DFT results

ordered MgS0.5Te0.25Se0.25 (Pm, No. 6) by GGA-PBEsol -> formation energy -1.19 eV per atom
ordered La2Hf0.5Ti1.5O7 (R-3m, No. 166) by GGA-PBEsol -> formation energy -3.48 eV per atom
InNbP2Br2 (Pm, No. 6) by LDA (remark: doubtful: it includes the strain energy of another functional's geometry) -> formation energy -0.46 eV per atom
lithium tantalum sulfide LiTa2S4 (P-3m1, No. 164) by PBE+D3(BJ) -> formation energy -1.36 eV per atom
ordered Al0.625Ga0.375As0.5Sb0.5 (Pm, No. 6) by r²SCAN -> formation energy -0.35 eV per atom
ordered Hf0.5Ti0.5Si (Pmn2_1, No. 31) by MACE-MPA-0 (machine-learned potential) -> formation energy -0.79 eV per atom
barium gold lead oxide BaAu2PbO4 (C2/m, No. 12) by r²SCAN (remark: doubtful: it includes the strain energy of another functional's geometry) -> formation energy -1.15 eV per atom
alpha-germanium(II) selenide by r2SCAN+rVV10 (remark: doubtful: it includes the strain energy of another functional's geometry) -> formation energy -0.21 eV per atom; vs experimental value: formation enthalpy -50.3 kJ/mol, or -0.261 eV/atom (298.15 K, fluorine combustion calorimetry)
ordered GeSe0.75S0.25, ultrathin sheet by r²SCAN (remark: doubtful: it includes the strain energy of another functional's geometry) -> formation energy -0.11 eV per atom
Zr-Ni-Al compound ZrNiAl (P-62m, No. 189) by GGA-PBEsol -> formation energy -0.67 eV per atom
VCrO2Cl2 (Pmm2), sheet, 1 layer by rev-vdW-DF2 -> formation energy -1.81 eV per atom
lanthanum lutetium yttrium oxide La2LuYO6 (Pm, No. 6) by r²SCAN (remark: doubtful: it includes the strain energy of another functional's geometry) -> formation energy -3.82 eV per atom
TiWCN (P3m1, No. 156) by r²SCAN (remark: doubtful: it includes the strain energy of another functional's geometry) -> formation energy -0.80 eV per atom
Re2SbS2 (P2_1/m, No. 11) by GGA-PBEsol -> formation energy -0.18 eV per atom
Li-Al compound Li9Al4 (P-1, No. 2) by GGA-PBEsol -> formation energy -0.15 eV per atom
ordered Al0.125In0.125Ga0.75P0.25As0.75 (Cm, No. 8) by LDA -> formation energy -0.33 eV per atom
potassium aluminium tetrafluoride (I-4m2, No. 119) by LDA (remark: doubtful: it includes the strain energy of another functional's geometry) -> formation energy -3.39 eV per atom
Pd6Si2Ge (P-6, No. 174) by PET-OMat-S (machine-learned potential) -> formation energy -0.65 eV per atom
ordered Hf0.5Zr0.5Cl4 (P2, No. 3) by PBE+D3(BJ) -> formation energy -1.96 eV per atom
BaSrTiSnO6 (I-4) by GGA-PBE -> formation energy -2.65 eV per atom
LaCu2Pt3 (Cmmm) by GGA-PBE (remark: doubtful: it includes the strain energy of another functional's geometry) -> formation energy -0.61 eV per atom
Cu2WS4 (P-42m), sheet, 1 layer by vdW-DF-cx (remark: doubtful: it includes the strain energy of another functional's geometry) -> formation energy -0.42 eV per atom
Th4O4SeS3 (I4mm, No. 107) by LDA (remark: doubtful: it includes the strain energy of another functional's geometry) -> formation energy -3.30 eV per atom
ordered SrZr0.5Ti0.5O3 (Fm-3m, No. 225) by r²SCAN -> formation energy -3.50 eV per atom
TaMn2Al (Fm-3m) by GGA-PBE (remark: doubtful: it includes the strain energy of another functional's geometry) -> formation energy -0.28 eV per atom
ordered Ga0.5Al0.5As0.25Sb0.75 (Pm, No. 6) by TPSS (remark: doubtful: it includes the strain energy of another functional's geometry) -> formation energy -0.18 eV per atom
ordered Mg0.75Zn0.25S (Cmmm, No. 65) by GGA-PBEsol -> formation energy -1.24 eV per atom
ordered LiTa0.5Nb0.5O3 (C2, No. 5) by GGA-PBE (remark: doubtful: it includes the strain energy of another functional's geometry) -> formation energy -2.60 eV per atom
Ti2N2O (Cmc2_1, No. 36) by GGA-PBEsol (remark: doubtful: it includes the strain energy of another functional's geometry) -> formation energy -1.84 eV per atom
Sm-Cd compound SmCd (Pm-3m, No. 221) by SevenNet-l3i5 (machine-learned potential) -> formation energy -0.34 eV per atom
ordered Ga0.5Al1.5O3 (R-3, No. 148) by LDA (remark: doubtful: it includes the strain energy of another functional's geometry) -> formation energy -3.08 eV per atom
TiSn3S4Se4 (R3m) by GGA-PBEsol -> formation energy -0.56 eV per atom